TiNb2O4 (space group P-1) by r2SCAN+U => ΔH_f -2.7 eV/atom
CdFe2S4 (space group I-4) by DFT-r2SCAN => ΔH_f -0.6 eV/atom
tantalum monofluoride (TaF) (space group P-1) by DFT-r2SCAN => ΔH_f -2.0 eV/atom
Mg2MnRuN4 (space group P2/m) by DFT-r2SCAN => ΔH_f -0.6 eV/atom
chromium (Cr) (space group Im-3m), spin polarisation off by r2SCAN+rVV10 => ΔH_f 0.2 eV/atom
ZnAl2SiO6 (space group P21/c) by DFT-r2SCAN => ΔH_f -2.9 eV/atom
HfWO4 (space group I-4m2) by DFT-r2SCAN => ΔH_f -2.7 eV/atom
MnFeSc2O6 (space group Cm) by r2SCAN+U => ΔH_f -2.9 eV/atom